Simulation summary

[r²SCAN] (100)-oriented 180° domain boundary in polar orthorhombic ZrO2, space group Pca2_1, with the tetragonal pattern reversed and the polar layers in register, at +1% biaxial strain across the polar axis (remark: not checked against measurements): domain wall energy per unit area = 301.5 mJ/m², barrier for the whole wall to move one step with oxygen crossing the cation plane = 18.4 mJ/m², wall polarization change ΔP, with oxygen crossing the cation layer = 139.8 μC/cm2